{"formula": "clean amorphous InGaZnO4 surface", "case": "surface Zn atom (bonded to 3 O, and to O of the adsorbate; 1.6 Å below the adsorbate-free surface's top heavy atom) beside intact adsorbed acetic acid, coverage 0.86 per nm²", "xc": "HSE06 ΔSCF on r2SCAN+rVV10 geometries", "remark": "its lab check passed, but had no case like this; one small patch, and a learned potential made the glass; at best metastable, as a reacted form is lower", "core-level Zn 2p3/2 binding-energy shift (relative to the substrate's own line) [eV]": 0.26}